AuAg5Mg6 [Cmmm] by r2SCAN -> real dielectric function ε_1(633 nm) -16, imaginary part of the dielectric function at 633 nm 19
SnZrPo [P4/nmm] by r²SCAN+rVV10 -> real dielectric function ε_1(633 nm) 15, imaginary part of the dielectric function at 633 nm 23
Pt2Ti [Cmcm] by r2SCAN -> real dielectric function ε_1(633 nm) 14, imaginary part of the dielectric function at 633 nm 22
LaMgGe2 [Pnma] by r2SCAN -> real dielectric function ε_1(633 nm) 5.8, imaginary part of the dielectric function at 633 nm 17
CoW2B2 [Immm] by r2SCAN -> real dielectric function ε_1(633 nm) 6.1, imaginary part of the dielectric function at 633 nm 25
CuLi3P3 [C2/m] by r2SCAN -> real dielectric function ε_1(633 nm) 7.9, imaginary part of the dielectric function at 633 nm 4.4
Ta14WMo [P4/mmm] by r2SCAN -> real dielectric function ε_1(633 nm) -1.4, imaginary part of the dielectric function at 633 nm 10
Pt8LaCaB2 [P6/mmm] by r2SCAN -> real dielectric function ε_1(633 nm) -3.6, imaginary part of the dielectric function at 633 nm 25